Calculated properties

GGA-PBEsol run on Cu2La2NSb2 (I4/mmm, no. 139) finished: density of states within about 0.2 eV of the Fermi level = 0.652 states/eV per atom, shear modulus (Hill average) = 22.04 GPa, Young's modulus (Hill average) = 59.23 GPa, elastic constant C11 = 86.71 GPa, elastic constant C12 = 79.73 GPa, elastic constant C13 = 32.14 GPa
AM05 run on AuNiSn2 (P-3m1, no. 164) finished: density of states within about 0.2 eV of the Fermi level = 0.449 states/eV per atom, mean Fermi velocity = 7.350 10⁵ m/s
HSE run on Nb3Ti4 (R-3m, no. 166) finished: density of states within about 0.2 eV of the Fermi level = 0.944 states/eV per atom
rev-vdW-DF2 run on AuBa2P2Pd (P-6m2, no. 187), at a pressure of 2 GPa (remark: doubtful: the average over energy may be far from the value at the Fermi level itself, and can even change the other way) finished: density of states within about 0.2 eV of the Fermi level = 0.219 states/eV per atom
AM05 run on FeCr2S4 (C2/m), at 12 GPa finished: density of states within about 0.2 eV of the Fermi level = 0.607 states/eV per atom
GGA-PBEsol run on W3Rh (Immm) finished: density of states within about 0.2 eV of the Fermi level = 0.869 states/eV per atom, mean Fermi velocity = 3.731 10⁵ m/s, shear modulus (Hill average) = 66.38 GPa, Young's modulus (Hill average) = 185.8 GPa, Drude plasma energy (mean over directions) = 5.332 eV, resistivity times mean free path, ρλ (mean over directions) = 8.900 10⁻¹⁶ Ω m²
rMS-RPBEl run on As2BeSr2 (Cmc21, no. 36) finished: density of states within about 0.2 eV of the Fermi level = 0.053 states/eV per atom
r²SCAN run on CoGeMn2 (F-43m, no. 216), uniaxial [001] strain of +0.75% finished: density of states within about 0.2 eV of the Fermi level = 0.449 states/eV per atom, mean Fermi velocity = 4.264 10⁵ m/s, spin polarisation near the Fermi level = -17.27 %, largest spin moment on one atom = 3.845 μB, energy relative to the unstrained cell = 0.021 meV/atom, uniaxial stress, positive in tension = 0.026 GPa
HSE run on SnTi2V (Ama2, no. 40) finished: density of states within about 0.2 eV of the Fermi level = 0.966 states/eV per atom
LAK run on Si2TaV (P2/m, no. 10) finished: density of states within about 0.2 eV of the Fermi level = 0.555 states/eV per atom, mean Fermi velocity = 5.417 10⁵ m/s
GGA-PBEsol run on AuMg3Rh2 (Cmmm, no. 65), at the lattice parameters of Mg3Rh2Ni finished: density of states within about 0.2 eV of the Fermi level = 0.217 states/eV per atom, Drude plasma energy (mean over directions) = 5.126 eV, resistivity times mean free path, ρλ (mean over directions) = 16.32 10⁻¹⁶ Ω m²
WC run on HfN4Sc3 (Cmmm, no. 65) finished: density of states within about 0.2 eV of the Fermi level = 0.145 states/eV per atom
r²SCAN run on Ag2BaCaCd2 (P-3m1, no. 164), at the lattice parameters of BaCaAu2Ag2 finished: density of states within about 0.2 eV of the Fermi level = 0.585 states/eV per atom, Drude plasma energy (mean over directions) = 4.391 eV, Drude plasma energy (in the basal plane) = 5.014 eV, resistivity times mean free path, ρλ (mean over directions) = 16.31 10⁻¹⁶ Ω m², resistivity times mean free path, ρλ (in the basal plane) = 13.19 10⁻¹⁶ Ω m²
r²SCAN run on Cu3NPd (Pm-3m, no. 221) finished: density of states within about 0.2 eV of the Fermi level = 0.088 states/eV per atom
r²SCAN run on AgPd2Sr2 (Immm, no. 71), [010], [100] shear strain component = +0.75% finished: density of states within about 0.2 eV of the Fermi level = 0.307 states/eV per atom, energy relative to the unstrained cell = 0.149 meV/atom, shear stress = 0.262 GPa
GGA-PBEsol run on AgAu2Pd2Sn (P-4m2, no. 115), at the lattice parameters of Au2AgIn2Sn finished: density of states within about 0.2 eV of the Fermi level = 0.511 states/eV per atom, Drude plasma energy (mean over directions) = 4.005 eV, Drude plasma energy (in the basal plane) = 4.087 eV, Drude plasma energy (along c) = 3.837 eV, resistivity times mean free path, ρλ (mean over directions) = 16.68 10⁻¹⁶ Ω m², resistivity times mean free path, ρλ (in the basal plane) = 16.59 10⁻¹⁶ Ω m²